r²SCAN predicts that Al and Ga on each other's sites in CuPt-ordered AlAs2Ga (charge: 0) has a total energy change on exchanging the positions of two nearby atoms of 0.00 eV.
r²SCAN gives N and Ta on each other's sites in N5Ta4 (space group I4/m) (charge: 0) (remark: ends as another defect, in which an exchanged atom lies far from the site that it was given) a total energy change on exchanging the positions of two nearby atoms of 6.31 eV.
r²SCAN gives O and P on each other's sites in O25P6Si5 (space group R-3) (charge: 0) (remark: ends as another defect, in which an exchanged atom lies far from the site that it was given) a total energy change on exchanging the positions of two nearby atoms of 13.03 eV.
r²SCAN predicts that Ge and Si on each other's sites in Be2GeSiAs4 (space group I-4) (charge: 0) has a total energy change on exchanging the positions of two nearby atoms of 0.01 eV.
r²SCAN predicts that Mn and Sn on each other's sites in half-Heusler AuMnSn (charge: 0) has a total energy change on exchanging the positions of two nearby atoms of 1.61 eV.
r²SCAN gives Ga and Ti on each other's sites in Ga4Ti5 (space group P63/mcm) (charge: 0) a total energy change on exchanging the positions of two nearby atoms of 1.50 eV.